Simulation summary

According to RPBE, diffusion of Ag along the Σ11 (113)[1-10] symmetric tilt GB in fcc Rh (remark: the same calculation in r2SCAN missed its lab check) has a segregation energy from its most stable site in bulk Rh (negative if bound) of -0.34 eV.